DFT results

silicon–oxygen bond rupture by HF2⁻ together with NH4⁺ in water for the Si(CH3)(OH)2–OSi(OH)3 cluster representing a low-k organosilicate (3 more waters included explicitly, 1 mol dm⁻³ etchant with its components already associated, proceeds associatively) was studied in LC-ωPBE-D3(BJ)/SMD//B3LYP-D4 (remark: this method missed its lab check), where its ΔG_RC relative to isolated reactants (T = 25 °C) equals 5.1 kJ mol⁻¹, its ΔG‡(TS1) relative to separated reactants (Si–F formation + 2 H transfers, 25 °C) equals 57.6 kJ mol⁻¹, its Gibbs free energy of the first intermediate (adduct) relative to the separated reactants at 25 °C equals 32.4 kJ mol⁻¹, its Gibbs energy ΔG of transition state 2 (transfer of hydrogen) relative to the infinitely separated reactants at 25 °C equals 47.3 kJ mol⁻¹, its Gibbs energy ΔG of the 2nd intermediate (addition complex) relative to the infinitely separated reactants at 25 °C equals 41.2 kJ mol⁻¹ and its G_rel of the 3rd TS (H transfer, T = 25 °C, zero at separated reactants) equals 53.4 kJ mol⁻¹.
indium diffusing through bulk copper was studied in RPBE (remark: the same calculation in r2SCAN missed its lab check), where its Q = E_f + E_m (E_f = 0 if no defect must form) equals 1.47 eV.
Within harmonic transition-state theory on rev-vdW-DF2, the reaction Al(N(CH3)2)(iPr-amd)* → Al(N(CH3)2)* + iPr-amd* on Al-terminated NiAl(100) (iPr-amd: N,N'-diisopropylacetamidinate) (remark: this method missed its lab check on barriers) is found to have a log₁₀ of the forward rate constant k_f (s⁻¹) at 200 °C of 7.6, a log₁₀ of the forward rate constant k_f (s⁻¹) at 300 °C of 8.6, a log₁₀ of the forward rate constant k_f (s⁻¹) at 400 °C of 9.3 and a log10 of the reverse reaction rate per site in s⁻¹ at unit coverages and 300 °C of 3.3.
polar orthorhombic (Pca21) Hf0.5Zr0.5O2 with Ge on 3.12% of the cation sites and Ti on 3.12% of the cation sites (stress-free, one quasi-random Hf15Zr15GeTiO64 cell, uniform polarization reversal with the polar and spacer layers swapping roles) was studied in PBEsol (remark: not checked against measurements), where its end-point energy difference of the switching path (final minus initial) at fixed dopant arrangement equals -1.1 meV per formula unit and its P_s along c (ΔP/2) equals 49.9 μC cm⁻².
A C atom (in C5H5Ru; bonded to H, 2 C and Ru; one of 5 alike) of the adsorbed product of the step RuCp2 → Ru(C5H5)* + C5H5* on adsorbate-free Ta(110) (adsorbed at an areal density of 0.81/nm²) was studied in PBEsol ΔSCF on r2SCAN+rVV10 geometries (remark: its lab check passed, but had no case like this; the product may have lower forms), where its C 1s binding energy (referenced to the Fermi level, calibrated to one measured line) equals 284.35 eV.
Within rev-vdW-DF2, the band of the symmetric Rh-N stretch of NH2 bonded to two Rh (2 modes per cell) at the reacting site after the step N2H4 → NH2* + NH2* (N2H4 dissociates at its N-N bond) on adsorbate-free Rh(111) (simulation cell of 1.0 nm²) (remark: such values missed their lab check in r2SCAN+rVV10; the product may have lower forms) is found to have a mean harmonic wavenumber weighted by IR intensity of 500 1/cm.
Interstitial As in ordered Mg0.5Zn0.5Se in P-4m2 (atomically ordered alloy) was studied in DD-RSH-CAM (remark: a lower state may be missing; this method missed its lab check), where its lowest stable net charge equals -1 e.
Within rev-vdW-DF2 with HSE06 band edges, a substitutional Sc impurity at the B site in zinc blende BN (Δμ_i = 0 for all elements, relative to the elemental phases) (remark: not converged with the cell's size; not checked against measurements) is found to have a formation energy (E_F = E_g/2) of 5.84 eV and a thermodynamically stable charge state at E_F = E_VBM + E_g/2 of 0.00 e.
Within r2SCAN, a Zn atom (bonded to 4 O; 2.37 Å from the defect) at interstitial H (charge -1; as a hydroxyl; nearest metals Zn at 2.4 Å, Zn at 2.5 Å, Ga at 2.9 Å, Ga at 3.2 Å and In at 3.3 Å) in amorphous multicomponent oxide with In, Ga and Zn cations in a mole ratio of 3:1:2 (remark: not checked against measurements; a learned potential made the glass; it may ionize in a larger cell; metals trap two of the electrons, and in HSE06 such forms are almost never as stable as charge +1; includes a lasting rearrangement of the glass; without the cell's charged background, about 0.2 eV higher per unit of positive charge; with the core hole its sign may differ) is found to have a Zn 1s XPS binding energy shift (initial-state approximation) referenced to the mean of all Zn sites in the defect-free film of 0.13 eV and an initial-state Zn 1s core-level binding energy shift relative to the same atom in the defect-free structure of -0.12 eV.
An O atom (bonded to 2 Ga and 1 Zn at 1.82 to 2.04 Å) in a-Ga-Zn-O (cation ratio Ga:Zn = 2:1) (pristine, quenched model 7) was studied in r2SCAN (remark: such values missed their lab check; a learned potential made the glass), where its C_Q(¹⁷O) equals 6.73 MHz and its quadrupolar asymmetry parameter η_Q equals 0.44.
Within HSE06+D3(BJ), substitutional S on the O site near the interface of amorphous HfO2 on monolayer WS2 (z = 3.0 Å into a-HfO2 (z = 0 at interface 1), bonding neighbors: 3 Hf) (remark: one site in one model; includes a wider rearrangement of the stack; not converged with the cell's size; this method missed its lab check) is found to have a +4/0 transition energy above the valence-band top of single-layer WS2 of 0.96 eV, a depth of the (+4/0) trap level below the conduction band edge of monolayer WS2 of 1.11 eV, a defect level (+4/0) above E_V of a-HfO2 of 2.24 eV and a (+4/0) charge transition level below the CBM of amorphous HfO2 of 3.32 eV.
The band of the Ge-H stretch of GeH bonded to three Ge (4 modes per cell) at the reacting site before the step S-H* + HfCl4 → S-HfCl3* + HCl on Ge(100)-(2×1) with coadsorbed SH and H (one pair per dimer, all SH along one edge of the dimer row) (simulation cell of 1.3 nm²) was studied in PBEsol (remark: not checked against measurements; rough, from few k-points), where its per-cell infrared absorption intensity summed over x and y in the surface plane equals 180 km/mol.